When an O atom (bonded to 1 Ga and 3 Zn; 3.55 Å from the defect) at an O vacancy (charge +2; the missing O was bonded to 1 In, 1 Ga and 2 Zn; nearest metals Ga at 2.0 Å, Zn at 2.1 Å, Zn at 2.2 Å, In at 2.4 Å and Ga at 3.5 Å) in amorphous InGaZnO4 is calculated with r2SCAN meta-GGA (remark: such values missed their lab check; a learned potential made the glass), the electric quadrupole coupling constant C_Q of the O-17 nucleus is -2.54 MHz and the η (EFG) is 0.62.